When MgLa2Y (space group #99) is calculated with DFT (LDA), the density of states within about 0.2 eV of the Fermi level is 1.208 states/eV per atom and the mean Fermi velocity is 2.905 10⁵ m/s.